| Crystal | Symmetry | Method | Remark | Highest phonon wavenumber at q = 0 (without LO–TO splitting) [1/cm] |
|---|---|---|---|---|
| CaMgMn2O4 | Pc | r²SCAN | without LO-TO splitting | 547 |
| Na8Li(CN2)3(N3)3 | No. 160 | r²SCAN | without LO-TO splitting | 2114 |
| CaTi2O5 | Cmcm | r²SCAN | without LO-TO splitting | 746 |
| Si5As6H2 | I-43m | r²SCAN | without LO-TO splitting | 2180 |
| InO | No. 139 | r2SCANh | without LO-TO splitting | 539 |
| LiCaCuSiS4 | No. 144 | r²SCAN | without LO-TO splitting | 560 |
| Pb25Mg7Se8S24 | No. 160 | r2SCAN+rVV10 | without LO-TO splitting | 254 |
| YAuO2 | No. 166 | r2SCANh | without LO-TO splitting | 668 |
| V2W2O11 | No. 2 | r2SCAN+U | without LO-TO splitting | 1077 |
| monoclinic CuNb2O6 | - | r2SCAN+U | without LO-TO splitting | 879 |
| HfP2O7 | No. 19 | r²SCAN | without LO-TO splitting | 1292 |
| Ti2PoO6 | No. 5 | r2SCANh | without LO-TO splitting | 754 |